DFT results

With r2SCAN ΔSCF on r2SCAN+rVV10 geometries, we obtain for a surface Ir atom (bonded to 9 Ir, and to Cl of the adsorbate; 1.2 Å below the adsorbate-free surface's top heavy atom; one of 2 alike) beside reacted SiHCl3 (split into Cl2Si (on Ir and O), H (on O) and Cl (on Ir)) on Ir(111), with a quarter layer of O in fcc hollows (2×2) (coverage 0.98 per nm²) (remark: its lab check passed, but had no case like this; other products may be lower) a core-level Ir 4f7/2 binding energy (from the Fermi level, calibrated to one measured line) of 60.50 eV, a core-level Ir 4f7/2 binding-energy shift (relative to the substrate's own line) of -0.31 eV, an initial-state part of the Ir 4f7/2 shift (relative to the substrate's own line) of -0.34 eV and a final-state (screening) part of the Ir 4f7/2 shift (relative to the substrate's own line) of 0.03 eV.